First-principles data

With AM05, we obtain for WHfLi₂O₆ in P4/m a reciprocal of the direction-averaged inverse hole effective mass of 1.814 mₑ.
With PBEsol, we obtain for Lu₂Se₃ in R-3c (constrained to the Lu₂S₃ lattice) a reciprocal of the direction-averaged inverse hole effective mass of 0.271 mₑ.